Calculated properties

With r2SCAN+rVV10, we obtain for C12H9N5PtS2 (space group P-1) an average net Bader charge per Pt atom of 0.55 e, an average net Bader charge per C atom of 0.35 e, an average net Bader charge per N atom of -1.31 e, an average net Bader charge per H atom of 0.14 e and an average net Bader charge per S atom of 0.23 e.

Calculations on Ba2Cu2SbP (space group P-6m2) with r2SCAN+rVV10 yield a reflectance trough wavelength of 410 nm and a reflectance at the dip of 32 %.